[HSE06@PBE] (010) Zn₃SSeTe surface in Cm, #8, 6.1 Å thick: ionization energy = 6.28 eV
[rev-vdW-DF2] NiSO in R3m, #160, nanosheet, 2L: average nearest-neighbor distance = 1.940 angstrom, thickness between the outermost atoms = 6.021 angstrom, average spacing between adjacent layers = 3.891 angstrom
[PBE] La4N2S3 in Pnnm, (100) surface, 13.6 Å film (remark: doubtful: the cells may differ in a second way, such as a distortion that only some of them made, so their differences needn't come from the stated change): surface energy σ = 1.01 J/m2
[WC] NaI in Fm-3m, #225, substitutional Te on the I site (TeI), dopant: Te, 12.5%: total magnetic moment per cell = 1 μB, largest atomic spin magnetic moment = 0.711 μB
[rev-vdW-DF2] ordered Hf₀.₅Zr₀.₅Se₀.₅S₂.₅ in Pm, #6, nanosheet, 1 layer thick (remark: doubtful): ionization energy = 5.82 eV
[PBE+D3] GeP in C2/m, #12, nanosheet, 2L: ionization energy = 5.14 eV
[HSE06] Zn₃STe₂ in I-4m2, #119: calculated electronic band gap = 1.94 eV
[PBEsol] TiWSi₄ in F222, #22: average DOS within approximately ±0.4 eV of the Fermi level = 0.348 states/eV per atom